With HSE06 hybrid DFT, we obtain for NiAuIn (Imma, no. 74) (ε_[010] = +2%, uniaxial) (remark: without LO-TO splitting) a highest Γ-point phonon frequency of 240 1/cm.